DFT results

| formula | system | theory | remark | Arrhenius-form activation energy for release of the gaseous product from the surface at 250 °C [eV] | log10(ν_des / s⁻¹) of the gaseous product at 250 °C | base-10 logarithm of the product desorption rate constant in s⁻¹ at 250 °C |
|---|---|---|---|---|---|---|
| methylated amorphous SiO2 with 2.8 Si-CH3/nm² and 1.4 OH/nm² (model of SiOCH) | reaction OH* + imidazole → N2C3H3* + H2O, in-plane cell area 1.45 nm², pressure of the gas 10 Pa | transition-state theory on r2SCAN+rVV10 | not checked against measurements; one patch of a glass that a learned potential made; the slab may have a lower form | 0.40 | 15.1 | 11.2 |
| a-Si3N4 slab terminated by NH2 (4.3 nm⁻²) and NH (4.3 nm⁻²) | reaction N-H* + HfCl4 → N-HfCl3* + HCl at a full inhibitor layer of methanesulfonic acid (bound by MeSO3H + NH2* → CH3SO3* + NH3; 3.4 per nm²), less one molecule per cell,, in-plane cell area 1.16 nm², pressure of the gas 10 Pa | transition-state theory on r2SCAN+rVV10 | not checked against measurements; its edge-sharing tetrahedra may be unusually reactive; one patch of a glass that a learned potential made; the slab has a lower form; with estimated vibrations | 0.39 | 15.8 | 12.0 |